Computed values

According to DD-PBE0 on HSE06 geometries, osmium substituting for zirconium (Os_Zr) in baddeleyite (ZrO2) (charge -1, spin 1/2, about C1 symmetry, nucleus: O with 1 Os at 2.02 Å and 2 Zr at 2.04 to 2.09 Å, 2.02 Å from the atom with the most spin) has a ¹⁷O isotropic hyperfine coupling constant of -1.97 MHz, a ¹⁷O dipolar hyperfine coupling T (A∥ = a_iso + 2T) of -5.21 MHz, a C_Q(¹⁷O) of -3.34 MHz and a site spin magnetisation (Voronoi-cell integration) of 0.031 electrons. At the HSE level, the silicon–magnesium complex (Si_Hf–Mg_Hf) in baddeleyite-type HfO2 (charge -1, spin 1/2, about C1 symmetry, nucleus: O with 1 Si at 1.72 Å and 1 Hf at 2.20 Å, with the most spin) (remark: this charge is never the stable one) shows a ¹⁷O isotropic hyperfine coupling constant of -68.8 MHz, a ¹⁷O dipolar hyperfine coupling T (A∥ = a_iso + 2T) of -87.7 MHz, a C_Q(¹⁷O) of 8.28 MHz, a quadrupolar asymmetry parameter η_Q of 0.71, a site spin magnetisation (Voronoi-cell integration) of 0.534 electrons and a local s-channel spin population (PAW-sphere projection) of 0.012 electrons. According to HSE, the fluorine–chlorine complex (F_O–Cl_O) in sapphire (Al2O3) (charge +1, spin 1/2, about C1 symmetry, nucleus: O with 4 Al at 1.87 to 1.99 Å, 3.9 Å from the atom with the most spin) (remark: this charge is never the stable one) has a ¹⁷O isotropic hyperfine coupling constant of -34.9 MHz, a ¹⁷O dipolar hyperfine coupling T (A∥ = a_iso + 2T) of -2.39 MHz, a site spin magnetisation (Voronoi-cell integration) of 0.022 electrons, a local s-channel spin population (PAW-sphere projection) of 0.004 electrons and a site-projected net spin of p character (PAW sphere) of 0.009 electrons. According to r2SCAN on HSE06 geometries, the hafnium–arsenic complex (Hf_Si–As_Si) in α-quartz SiO2 (charge 0, spin 1/2, about C1 symmetry, nucleus: O with 2 Si at 1.62 to 1.63 Å, 4.23 Å from the atom with the most spin) (remark: this charge is never the stable one; in a test radical the isotropic part was over 25% off the all-electron value) has a ¹⁷O isotropic hyperfine coupling constant of -4.74 MHz and a ¹⁷O dipolar hyperfine coupling T (A∥ = a_iso + 2T) of -3.08 MHz. According to PBEsol on HSE06 geometries, the hydrogen–yttrium complex (H_i–Y_Hf) in ordered Hf0.5Zr0.5O2 [No. 7] (polar orthorhombic phase, Hf and Zr in alternate (001) planes, charge -1, spin 1/2, about C1 symmetry, nucleus: O with 1 Hf at 2.10 Å, 2 Zr at 2.13 to 2.20 Å and 1 Y at 2.38 Å, 2.2 Å from the atom with the most spin) (remark: this charge is never the stable one) has a ¹⁷O isotropic hyperfine coupling constant of -5.92 MHz, a ¹⁷O dipolar hyperfine coupling T (A∥ = a_iso + 2T) of -5.00 MHz, a C_Q(¹⁷O) of 1.50 MHz and a site spin magnetisation (Voronoi-cell integration) of 0.050 electrons. At the r2SCAN on HSE06 geometries level, the vacancy–sodium complex (V_Mg–Na_Mg) in MgO (charge -1, spin 1, about C2v symmetry, nucleus: O with 5 Mg at 2.02 to 2.07 Å, 3.08 Å from the atom with the most spin, mean of 2 alike) (remark: in a test radical the isotropic part was over 25% off the all-electron value) shows a ¹⁷O isotropic hyperfine coupling constant of -6.93 MHz and a ¹⁷O dipolar hyperfine coupling T (A∥ = a_iso + 2T) of -7.30 MHz.